According to PET-OMat-S (machine-learned potential), CoNiAl3 (space group R3m) (-3% biaxial strain in the (0001) plane) has an elastic strain energy of 14.33 meV atom⁻¹ and a mean in-plane stress σ_∥ (positive = tensile) of -5.617 GPa.